Bi₂I₂P₂Sn (R3m), under an applied pressure of 1.5 GPa / PBE+D3(BJ) / N(E) within ~0.2 eV of E_F: 0.546 states/eV per atom
CSiSn₂ (P3m1) / LAK / N(E) within ~0.2 eV of E_F: 0.099 states/eV per atom
WMoSi4 (Cmmm), -3% biaxial strain in the (100) plane / PBE / N(E) within ~0.2 eV of E_F: 0.074 states/eV per atom
B₇CCrNb (Pm), in the VCrB₇C lattice / PBEsol / N(E) within ~0.2 eV of E_F: 0.107 states/eV per atom
Ta (Im-3m) / RPBE / N(E) within ~0.2 eV of E_F: 1.369 states/eV per atom / ⟨v_F⟩: 5.741 10⁵ m/s
NiAs-type BiPt / WC / N(E) within ~0.2 eV of E_F: 0.463 states/eV per atom / ⟨v_F⟩: 9.162 10⁵ m/s
As₄CsFe₄K (Cmmm) / rSCAN / N(E) within ~0.2 eV of E_F: 0.678 states/eV per atom / degree of spin polarisation around E_F: 22.87 % / largest local spin magnetic moment μ_spin: 1.677 Bohr magnetons
C₄Mo₃Ta (Cmmm) / TPSS / N(E) within ~0.2 eV of E_F: 0.549 states/eV per atom
Nb5CN4 (R-3m), at 3 GPa / r²SCAN / N(E) within ~0.2 eV of E_F: 0.396 states/eV per atom
Ni (Im3̄m), under an applied pressure of 5 GPa / WC / N(E) within ~0.2 eV of E_F: 1.754 states/eV per atom / ⟨v_F⟩: 3.033 10⁵ m/s
B1-MoN / PBE / N(E) within ~0.2 eV of E_F: 0.854 states/eV per atom / ⟨v_F⟩: 5.949 10⁵ m/s / energy relative to the P63/mmc phase: 376.9 meV atom⁻¹
CrB-type SiY / PBE / N(E) within ~0.2 eV of E_F: 0.529 states/eV per atom / ⟨v_F⟩: 4.313 10⁵ m/s
BiCuS₂ (P3m1) / PBEsol / N(E) within ~0.2 eV of E_F: 0.543 states/eV per atom
MnP-type AsCr / SCAN / N(E) within ~0.2 eV of E_F: 0.503 states/eV per atom / degree of spin polarisation around E_F: 59.25 % / largest local spin magnetic moment μ_spin: 3.180 Bohr magnetons [measured: ordered moment = 1.7 μB (MnP type, for Cr, double-helical magnetic order)]
MoSe₄Sn (P6̄m2) / LDA / N(E) within ~0.2 eV of E_F: 0.325 states/eV per atom
AuSb₂ (Fm3̄m) / PBEsol / N(E) within ~0.2 eV of E_F: 0.329 states/eV per atom / ⟨v_F⟩: 11.19 10⁵ m/s
O₅TiW (Amm2), -1.6% axial strain in the [010] direction / BLYP / N(E) within ~0.2 eV of E_F: 0.097 states/eV per atom / ΔE vs. the undeformed cell: 3.237 meV atom⁻¹ / uniaxial normal stress (compression negative): -4.491 GPa
Co₆NbTa (P4/mmm), uniaxial strain ∥ [001]: +4.5%, transverse dimensions constant / WC / N(E) within ~0.2 eV of E_F: 1.085 states/eV per atom
rock-salt SbY / PBEsol / N(E) within ~0.2 eV of E_F: 0.146 states/eV per atom / direction-averaged ω_p: 2.557 eV / direction-averaged ρλ: 54.76 10⁻¹⁶ Ω m²
CoNi4Al5 (P4/mmm), +1% uniaxial strain along [100] / PBE / N(E) within ~0.2 eV of E_F: 0.482 states/eV per atom
AlAsGaN (Pmm2), biaxial ε_∥ = +1.5%, (001) plane / r²SCAN+rVV10 / N(E) within ~0.2 eV of E_F: 0.107 states/eV per atom
CaBe2Ge2-type Ni₂P₂Th, biaxial ε_∥ = +1.5%, (100) plane / r²SCAN+rVV10 / N(E) within ~0.2 eV of E_F: 0.416 states/eV per atom
HfN₂W (P6̄m2), biaxial ε_∥ = +1%, (101̄0) plane / r²SCAN / N(E) within ~0.2 eV of E_F: 0.097 states/eV per atom / ΔE vs. the undeformed cell: 4.461 meV atom⁻¹ / average of the two in-plane principal stresses (tension taken as positive): 6.494 GPa
MoN₄Nb₂Ti (P3̄m1), biaxial ε_∥ = -1.5%, (0001) plane / SCAN / N(E) within ~0.2 eV of E_F: 0.348 states/eV per atom